Computed values

| Compound | Case | Functional | Result |
|---|---|---|---|
| o-ZrO₂ (Pca2_1) anion-codoped with N (3.12% of the anion sites) and Cl (3.12% of the anion sites) | unstrained Zr₃₂O₆₀N₂Cl₂ supercell | r2SCAN+rVV10 | average transverse effective charge Z*_T of Zr 5.35 e; average transverse effective charge Z*_T of O -2.70 e; average transverse effective charge Z*_T of N -3.28 e; average transverse effective charge Z*_T of Cl -1.20 e |
| N/H anion-site codoped P21/c monoclinic ZrO₂ at 1.56% and 1.56% of anion sites respectively | unstrained Zr₃₂O₆₂NH supercell | r2SCAN+rVV10 | average transverse effective charge Z*_T of Zr 5.28 e; average transverse effective charge Z*_T of O -2.66 e; average transverse effective charge Z*_T of H -0.91 e; average transverse effective charge Z*_T of N -3.31 e |